Calculated properties

Nb6IrSn (space group No. 200) by DFT (LDA) → DOS within ~0.4 eV of E_F 1.061 states/eV per atom